Relaxed structures from a DFT study of Ge on Al's site at the Al core of the 30° Shockley partial in AlSb (F-43m)

They can include metastable forms and reference structures, such as a clean host or a free molecule. Learned potentials proposed many of the starting structures, and made any amorphous part.

The defect in the dipole's cell (Al287GeSb288, charge -1), relaxed in r2SCAN:
576
Lattice="23.3494 -21.4254 1.0394 22.1577 21.4254 -0.9375 0 0 17.4789" pbc="T T T"
Sb 13.61 10.242 -0.404
Al 16.15 11.124 -0.265
Al 31.298 11.157 -0.324
Sb 18.726 6.68 -0.217
Sb 26.308 6.676 -0.179
Al 21.253 7.564 -0.179
Al 28.819 7.569 -0.238
Sb 21.23 10.239 -0.19
Sb 28.793 10.237 -0.236
Al 23.755 11.13 -0.182
Sb 16.182 13.809 -0.235
Al 18.722 14.693 -0.153
Al 26.285 14.704 -0.169
Al 26.376 4.005 -0.125
Sb 23.763 13.805 -0.139
Sb 18.788 17.37 -0.059
Sb 26.321 17.377 -0.083
Al 16.517 0.435 0.029
Al 21.327 18.28 -0.027
Sb 14.045 -0.472 0.059
Al 29.269 -3.12 0.249
Al 14.109 -3.147 0.274
Sb 31.909 -7.562 0.419
Sb 34.446 -3.913 0.41
Al 11.685 -6.812 0.504
Al 34.441 -6.627 0.523
Sb 11.672 -4.186 0.508
Sb 9.142 -7.618 0.656
Al 6.678 -3.125 0.8
Al 36.992 -3.087 0.922
Sb 6.761 -0.442 1.014
Al 4.294 0.464 1.062
Sb 44.864 -0.464 1.182
Al 42.38 0.455 1.24
Sb 4.611 3.133 1.332
Sb 37.188 -0.398 1.43
Al 7.189 3.988 1.418
Sb 7.24 6.677 1.504
Al 37.598 4.069 1.627
Sb 37.614 6.729 1.664
Al 9.793 7.536 1.693
Sb 12.427 3.053 1.816
Sb 35.06 3.263 1.835
Al 32.581 7.627 1.804
Sb 32.57 10.283 1.835
Al 12.342 11.161 1.757
Al 14.951 3.985 1.942
Sb 14.906 6.67 1.861
Sb 30.088 6.691 1.94
Sb 17.428 10.242 1.933
Al 30.137 4.021 1.999
Sb 22.524 6.674 2.014
Al 17.439 7.561 1.954
Al 25.042 7.564 2.007
Sb 25.014 10.235 2
Al 19.961 11.127 1.993
Al 27.531 11.127 1.958
Sb 19.979 13.805 2.035
Sb 27.527 13.793 1.999
Sb 32.76 -0.425 2.129
Sb 20.074 3.113 2.058
Sb 27.642 3.112 2.066
Al 22.591 4.001 2.075
Al 22.509 14.7 2.055
Sb 22.561 17.375 2.149
Al 25.09 18.286 2.126
Sb 10.366 -0.656 2.173
Sb 25.305 -0.458 2.215
Al 12.752 0.405 2.222
Al 20.242 0.443 2.22
Al 27.809 0.442 2.175
Sb 17.747 -0.453 2.251
Sb 20.397 -18.293 2.4
Al 22.923 -17.388 2.367
Sb 22.994 -14.711 2.446
Al 22.991 -6.689 2.447
Sb 22.929 -4.016 2.37
Al 17.869 -3.125 2.387
Al 25.448 -3.129 2.377
Al 17.973 -13.809 2.51
Al 25.526 -13.821 2.459
Sb 17.976 -11.139 2.533
Sb 25.551 -11.141 2.485
Al 28.086 -10.257 2.535
Al 20.494 -10.249 2.485
Sb 20.471 -7.577 2.463
Sb 28.081 -7.574 2.501
Al 15.422 -6.698 2.535
Sb 15.371 -4.029 2.465
Sb 30.575 -3.991 2.48
Al 33.113 -3.082 2.546
Al 30.615 -6.681 2.58
Sb 33.165 -11.186 2.685
Al 12.941 -10.287 2.666
Sb 12.929 -7.635 2.692
Sb 35.716 -7.562 2.738
Al 10.402 -3.232 2.672
Ge 35.066 0.74 2.686
Al 7.882 -6.738 2.86
Sb 7.892 -4.084 2.942
Al 38.265 -6.71 2.978
Sb 38.324 -4.024 3.07
Al 40.892 -3.153 3.175
Sb 3.06 -0.456 3.239
Al 8.184 0.418 3.181
Al 0.576 0.457 3.303
Sb 41.152 -0.482 3.41
Al 38.682 0.421 3.539
Sb 8.489 3.077 3.602
Sb 38.817 3.11 3.766
Al 11.071 3.901 3.935
Sb 11.071 6.612 3.908
Al 36.371 7.623 3.866
Al 33.828 4.202 4.02
Sb 33.829 6.833 3.997
Al 13.604 7.544 4.022
Sb 13.611 10.244 3.968
Al 31.31 11.148 4.044
Al 28.824 7.58 4.132
Sb 28.797 10.247 4.132
Al 16.149 11.132 4.106
Sb 16.174 13.819 4.139
Sb 16.259 3.105 4.164
Sb 31.397 3.128 4.178
Al 18.783 3.998 4.224
Al 26.374 4.005 4.246
Sb 18.723 6.676 4.154
Sb 26.314 6.677 4.189
Al 21.25 7.562 4.193
Sb 21.23 10.238 4.18
Al 23.755 11.13 4.189
Sb 23.767 13.805 4.23
Al 18.716 14.696 4.223
Al 26.29 14.704 4.2
Al 31.497 0.443 4.333
Sb 23.868 3.11 4.27
Sb 18.773 17.373 4.327
Sb 26.334 17.379 4.285
Al 21.314 18.28 4.349
Sb 21.532 -0.452 4.406
Sb 29.017 -0.462 4.403
Al 16.449 0.435 4.413
Al 24.033 0.439 4.389
Sb 24.161 -18.29 4.546
Al 21.653 -3.124 4.544
Sb 13.954 -0.474 4.469
Al 19.164 -17.389 4.605
Al 26.707 -17.392 4.562
Sb 26.782 -14.712 4.646
Al 21.74 -13.819 4.639
Sb 24.262 -7.579 4.641
Al 19.206 -6.687 4.647
Sb 19.146 -4.017 4.573
Sb 26.732 -4.022 4.585
Al 14.099 -3.143 4.649
Al 29.255 -3.125 4.631
Sb 19.218 -14.714 4.678
Al 29.328 -13.836 4.718
Sb 21.754 -11.143 4.667
Sb 29.36 -11.147 4.732
Al 24.28 -10.255 4.666
Al 16.721 -10.246 4.727
Sb 16.696 -7.58 4.71
Al 26.79 -6.697 4.671
Sb 14.213 -11.152 4.829
Al 31.901 -10.263 4.847
Sb 31.915 -7.562 4.789
Sb 34.488 -3.922 4.787
Al 11.655 -6.725 4.876
Al 34.451 -6.634 4.891
Sb 11.617 -4.063 4.882
Sb 9.142 -7.617 5.024
Al 6.702 -3.143 5.167
Al 37.066 -3.124 5.263
Sb 6.861 -0.463 5.338
Al 35.127 0.725 5.303
Al 4.373 0.455 5.411
Sb 44.817 -0.462 5.576
Sb 37.421 -0.486 5.708
Al 42.325 0.45 5.653
Sb 4.625 3.129 5.696
Al 7.197 3.99 5.776
Sb 7.244 6.678 5.867
Al 37.617 4.097 5.96
Sb 37.632 6.75 6.028
Sb 35.116 3.251 6.117
Al 9.796 7.535 6.061
Al 12.341 11.162 6.128
Sb 12.407 3.05 6.187
Sb 14.9 6.662 6.234
Al 32.575 7.639 6.216
Sb 32.568 10.291 6.222
Al 14.941 3.974 6.316
Sb 30.083 6.696 6.312
Al 17.435 7.556 6.324
Sb 17.426 10.238 6.3
Al 27.531 11.125 6.33
Sb 32.949 -0.399 6.448
Sb 20.078 3.115 6.428
Sb 27.633 3.113 6.438
Al 22.594 4.001 6.446
Al 30.126 4.027 6.351
Sb 22.526 6.674 6.383
Al 25.044 7.563 6.375
Sb 25.013 10.234 6.369
Al 19.96 11.124 6.362
Sb 19.982 13.801 6.402
Sb 27.525 13.791 6.372
Al 22.511 14.699 6.423
Sb 22.567 17.374 6.514
Al 25.095 18.288 6.491
Sb 17.765 -0.455 6.591
Sb 25.276 -0.461 6.6
Al 12.643 0.401 6.633
Al 20.257 0.444 6.573
Al 27.769 0.442 6.578
Al 22.914 -17.39 6.743
Sb 22.926 -4.016 6.743
Al 17.872 -3.126 6.749
Sb 20.386 -18.296 6.78
Sb 22.989 -14.713 6.818
Al 25.521 -13.819 6.831
Sb 20.471 -7.573 6.835
Al 22.99 -6.689 6.819
Sb 15.375 -4.032 6.828
Sb 30.589 -3.989 6.845
Al 25.443 -3.131 6.75
Al 17.985 -13.795 6.877
Sb 17.981 -11.129 6.904
Sb 25.55 -11.14 6.855
Al 28.085 -10.257 6.906
Al 20.499 -10.244 6.856
Sb 28.083 -7.573 6.87
Al 15.426 -6.7 6.899
Al 30.618 -6.677 6.949
Al 33.122 -3.058 6.891
Al 12.941 -10.286 7.023
Sb 12.931 -7.635 7.024
Sb 33.165 -11.188 7.056
Sb 35.711 -7.562 7.115
Al 10.393 -3.238 7.132
Al 7.88 -6.743 7.233
Sb 7.882 -4.089 7.329
Al 38.258 -6.706 7.362
Sb 38.306 -4.022 7.475
Al 40.866 -3.137 7.559
Sb 10.419 -0.648 7.565
Sb 3.091 -0.454 7.576
Al 8.047 0.442 7.587
Al 0.607 0.456 7.648
Sb 41.032 -0.457 7.822
Al 38.535 0.486 7.972
Sb 8.465 3.089 7.976
Sb 38.78 3.155 8.142
Al 36.368 7.615 8.234
Al 11.061 3.894 8.312
Sb 11.065 6.606 8.281
Sb 13.609 10.241 8.337
Al 33.855 4.057 8.353
Sb 33.857 6.725 8.354
Al 13.599 7.542 8.392
Al 31.298 11.158 8.418
Sb 16.268 3.104 8.533
Sb 31.382 3.139 8.531
Sb 18.726 6.681 8.524
Al 28.82 7.57 8.507
Sb 28.793 10.238 8.504
Al 16.15 11.124 8.476
Sb 16.18 13.809 8.507
Al 31.601 0.482 8.613
Sb 23.868 3.108 8.643
Al 18.787 4.004 8.593
Al 26.375 4.005 8.621
Sb 26.308 6.676 8.562
Al 21.253 7.564 8.563
Sb 21.23 10.24 8.551
Al 23.755 11.13 8.559
Sb 23.762 13.805 8.602
Al 18.72 14.695 8.588
Al 26.284 14.704 8.572
Sb 29.1 -0.451 8.737
Sb 18.784 17.372 8.684
Sb 26.32 17.378 8.658
Al 21.324 18.281 8.714
Sb 14.046 -0.471 8.799
Sb 21.507 -0.454 8.784
Al 16.518 0.435 8.77
Al 24.009 0.437 8.771
Sb 24.169 -18.291 8.912
Al 26.713 -17.393 8.926
Sb 19.137 -4.016 8.945
Al 21.646 -3.125 8.915
Al 19.146 -17.388 8.981
Sb 19.214 -14.712 9.05
Sb 26.784 -14.714 9.011
Al 21.736 -13.819 9.011
Sb 21.756 -11.142 9.037
Al 24.281 -10.254 9.036
Sb 24.266 -7.577 9.01
Al 19.199 -6.687 9.018
Al 26.794 -6.693 9.039
Sb 26.74 -4.016 8.952
Al 14.109 -3.146 9.014
Al 29.266 -3.119 8.992
Al 29.331 -13.842 9.086
Sb 29.36 -11.153 9.101
Al 16.713 -10.25 9.098
Sb 16.687 -7.582 9.083
Sb 14.201 -11.15 9.198
Al 31.899 -10.263 9.216
Sb 31.91 -7.564 9.16
Al 11.686 -6.812 9.244
Sb 11.672 -4.186 9.248
Sb 34.463 -3.912 9.156
Al 34.441 -6.621 9.262
Sb 9.143 -7.617 9.396
Al 6.677 -3.126 9.542
Al 37.024 -3.07 9.654
Sb 6.759 -0.443 9.756
Al 4.292 0.463 9.804
Sb 44.857 -0.463 9.921
Al 42.37 0.451 9.981
Sb 37.189 -0.409 10.112
Sb 4.611 3.132 10.073
Al 7.188 3.987 10.158
Sb 7.24 6.677 10.244
Al 37.576 4.087 10.363
Sb 37.623 6.744 10.402
Al 9.792 7.536 10.432
Sb 35.07 3.258 10.546
Al 32.585 7.624 10.546
Al 12.341 11.164 10.497
Sb 12.427 3.053 10.556
Sb 14.906 6.671 10.601
Sb 32.572 10.28 10.574
Al 14.951 3.985 10.681
Al 30.149 4.012 10.744
Sb 30.093 6.684 10.679
Al 17.438 7.562 10.695
Al 25.044 7.563 10.748
Sb 17.426 10.244 10.675
Sb 25.015 10.234 10.74
Al 19.959 11.129 10.733
Al 27.532 11.126 10.699
Sb 27.528 13.793 10.739
Sb 32.74 -0.454 10.848
Sb 20.075 3.113 10.798
Sb 27.649 3.11 10.806
Al 22.592 4 10.816
Sb 22.526 6.673 10.755
Sb 19.977 13.808 10.776
Al 22.507 14.701 10.796
Sb 10.367 -0.657 10.92
Al 27.811 0.439 10.916
Sb 22.558 17.377 10.891
Al 25.087 18.287 10.867
Sb 17.75 -0.453 10.991
Sb 25.306 -0.458 10.954
Al 12.752 0.405 10.962
Al 20.246 0.443 10.961
Sb 20.391 -18.296 11.142
Al 22.916 -17.391 11.107
Sb 22.929 -4.015 11.109
Al 17.87 -3.124 11.127
Al 25.447 -3.129 11.116
Sb 22.991 -14.715 11.186
Al 17.976 -13.799 11.249
Al 25.522 -13.825 11.199
Sb 25.546 -11.147 11.224
Al 20.497 -10.245 11.224
Sb 20.473 -7.574 11.202
Sb 28.071 -7.585 11.24
Al 22.991 -6.688 11.186
Sb 15.372 -4.028 11.205
Sb 30.561 -4.014 11.217
Sb 17.98 -11.132 11.273
Al 28.08 -10.265 11.274
Al 15.423 -6.698 11.274
Al 30.603 -6.694 11.319
Al 33.083 -3.08 11.268
Al 35.05 0.719 11.345
Sb 33.164 -11.187 11.425
Al 12.941 -10.287 11.407
Sb 12.93 -7.635 11.432
Al 10.402 -3.234 11.413
Sb 35.713 -7.559 11.479
Al 7.884 -6.741 11.602
Al 38.262 -6.706 11.721
Sb 7.893 -4.086 11.682
Sb 38.32 -4.025 11.815
Al 40.883 -3.146 11.917
Al 8.183 0.418 11.922
Sb 3.052 -0.455 11.981
Al 0.565 0.456 12.046
Sb 41.135 -0.476 12.153
Al 38.646 0.402 12.251
Sb 8.489 3.077 12.342
Sb 38.798 3.101 12.494
Sb 11.071 6.612 12.647
Al 36.367 7.624 12.602
Al 11.071 3.902 12.674
Al 33.86 4.187 12.738
Sb 33.83 6.822 12.739
Sb 13.61 10.246 12.707
Al 13.604 7.545 12.762
Al 16.147 11.135 12.849
Al 31.314 11.141 12.787
Sb 16.259 3.105 12.904
Sb 31.422 3.111 12.911
Sb 18.723 6.676 12.893
Sb 26.319 6.674 12.929
Al 21.25 7.562 12.932
Al 28.83 7.577 12.87
Sb 21.23 10.238 12.919
Sb 28.799 10.244 12.872
Al 23.755 11.13 12.928
Sb 16.17 13.823 12.883
Al 26.29 14.704 12.939
Sb 23.872 3.109 13.01
Al 18.783 3.998 12.964
Al 26.379 4.001 12.985
Sb 23.767 13.806 12.968
Al 18.713 14.699 12.964
Sb 26.334 17.379 13.024
Sb 21.538 -0.452 13.148
Sb 29.02 -0.462 13.145
Al 24.041 0.438 13.132
Al 31.512 0.417 13.054
Sb 18.767 17.378 13.068
Al 21.309 18.282 13.091
Sb 13.955 -0.474 13.208
Al 16.451 0.434 13.153
Sb 24.157 -18.291 13.286
Al 19.143 -17.396 13.343
Al 26.704 -17.393 13.302
Sb 19.147 -4.016 13.313
Sb 26.728 -4.025 13.324
Al 21.655 -3.123 13.284
Sb 19.215 -14.718 13.416
Sb 26.78 -14.714 13.385
Al 21.735 -13.822 13.379
Sb 21.752 -11.145 13.406
Al 24.277 -10.257 13.405
Sb 24.26 -7.581 13.38
Al 19.207 -6.686 13.387
Al 26.787 -6.7 13.409
Al 14.099 -3.144 13.388
Al 29.25 -3.125 13.364
Al 29.326 -13.837 13.457
Sb 29.358 -11.149 13.472
Al 16.721 -10.245 13.467
Sb 16.697 -7.579 13.45
Sb 31.913 -7.564 13.527
Sb 34.477 -3.911 13.516
Sb 14.214 -11.151 13.569
Al 31.9 -10.263 13.586
Al 11.657 -6.728 13.616
Al 34.445 -6.621 13.627
Sb 11.618 -4.066 13.621
Sb 9.144 -7.623 13.766
Al 6.701 -3.143 13.906
Al 37.057 -3.105 14.001
Al 35.105 0.717 13.957
Sb 6.859 -0.463 14.076
Al 4.371 0.455 14.149
Sb 44.802 -0.46 14.321
Al 42.304 0.448 14.396
Sb 4.625 3.128 14.435
Sb 37.408 -0.476 14.456
Al 7.197 3.99 14.515
Sb 7.244 6.679 14.607
Al 37.6 4.093 14.689
Sb 37.631 6.747 14.762
Al 9.796 7.535 14.801
Sb 12.407 3.05 14.926
Sb 35.115 3.229 14.86
Al 12.34 11.166 14.867
Sb 14.901 6.662 14.972
Al 32.585 7.624 14.958
Sb 17.427 10.238 15.039
Sb 32.572 10.28 14.968
Al 14.941 3.974 15.055
Al 30.137 4.02 15.069
Sb 22.527 6.674 15.122
Sb 30.088 6.691 15.05
Al 17.435 7.556 15.063
Al 25.045 7.562 15.112
Sb 25.014 10.234 15.107
Al 19.96 11.124 15.101
Al 27.532 11.124 15.067
Sb 19.982 13.801 15.14
Sb 27.525 13.79 15.111
Sb 32.956 -0.395 15.196
Sb 20.079 3.114 15.167
Sb 27.641 3.11 15.177
Al 22.595 4 15.184
Al 22.512 14.699 15.162
Al 25.095 18.288 15.229
Sb 17.766 -0.456 15.331
Sb 25.287 -0.461 15.347
Al 20.258 0.444 15.312
Al 27.785 0.439 15.321
Sb 22.567 17.374 15.251
Al 12.645 0.402 15.372
Sb 20.377 -18.298 15.516
Al 22.908 -17.392 15.481
Sb 22.927 -4.016 15.484
Al 17.873 -3.127 15.489
Al 25.445 -3.131 15.49
Sb 22.986 -14.715 15.558
Al 17.982 -13.796 15.613
Al 25.519 -13.821 15.57
Sb 17.981 -11.13 15.643
Sb 25.548 -11.142 15.594
Al 28.083 -10.259 15.645
Al 20.498 -10.244 15.595
Sb 20.472 -7.574 15.575
Sb 28.081 -7.576 15.609
Al 15.426 -6.702 15.639
Al 22.99 -6.688 15.559
Sb 15.375 -4.033 15.568
Sb 30.583 -3.994 15.578
Al 33.108 -3.045 15.615
Al 30.615 -6.68 15.684
Sb 33.165 -11.187 15.795
Al 12.941 -10.29 15.763
Sb 12.931 -7.638 15.765
Sb 35.708 -7.556 15.851
Al 10.393 -3.24 15.87
Al 7.881 -6.744 15.971
Al 38.253 -6.697 16.106
Sb 7.882 -4.09 16.067
Sb 38.294 -4.006 16.217
Al 40.859 -3.135 16.302
Sb 10.418 -0.648 16.295
Sb 3.09 -0.454 16.314
Al 8.047 0.443 16.324
Al 0.606 0.457 16.385
Sb 41.015 -0.455 16.583
Al 38.513 0.499 16.694
Sb 8.466 3.089 16.715
Sb 38.778 3.16 16.872
Sb 11.066 6.606 17.02
Al 36.369 7.608 16.968
Al 11.062 3.894 17.051
Al 33.853 4.032 17.065
Sb 33.863 6.706 17.11
Al 13.6 7.542 17.131
Al 31.62 0.496 17.329
Sb 16.268 3.104 17.272
Sb 31.374 3.147 17.27
Al 18.787 4.003 17.331
Sb 23.868 3.108 17.381
Sb 21.507 -0.454 17.524
Sb 29.121 -0.451 17.494
Al 24.009 0.437 17.51
Sb 24.169 -18.29 17.648
Al 19.148 -17.388 17.719
Al 26.713 -17.393 17.664
Sb 24.268 -7.576 17.75
Sb 19.137 -4.017 17.685
Sb 26.743 -4.014 17.693
Al 21.646 -3.125 17.655
Sb 19.212 -14.712 17.788
Sb 26.785 -14.713 17.75
Al 21.735 -13.819 17.751
Al 29.331 -13.841 17.825
Sb 29.36 -11.152 17.841
Sb 21.756 -11.142 17.776
Al 16.712 -10.253 17.837
Al 24.281 -10.253 17.776
Sb 16.686 -7.585 17.823
Al 19.198 -6.688 17.758
Al 26.796 -6.691 17.778
Sb 14.2 -11.156 17.939
Al 31.899 -10.263 17.955
